First-principles data

Cr3Al2C2 (space group Cmmm, No. 65) by DFT (r2SCAN) (remark: not the ground state; doubtful: it includes the strain energy of another functional's geometry) => E_f 0.26 eV/atom